CuAu-I-type PdMn, Ge<sub>Pd</sub> defect, 1 out of 16 | DFT (r2SCAN) | lattice constant a: 2.841 Å | length of lattice vector c: 3.674 Å | mean distance between the dopant and its 12 nearest neighbours: 2.768 Å | relative variation of the volume per atom: -0.366 %
Sc8ZrN6 (R-3) | DFT (r2SCAN) | mean density of states in a window of roughly ±0.4 eV centred on E<sub>F</sub>: 0.355 states/eV per atom